diamond cubic Si (space group Fd-3m), Cd on Si's site, charge 0, spin 1, about C3v symmetry, nucleus: Si with 4 Si at 2.35 to 2.36 Å, 3.71 Å from the atom with the most spin, mean of 3 alike; DD-PBE0 on HSE06 geometries (remark: the ground state is unsure; the isotropic part lacks core polarization); ²⁹Si isotropic hyperfine coupling constant: -5.06 MHz; axial component b of the ²⁹Si hyperfine tensor (A∥ = a + 2b): -1.70 MHz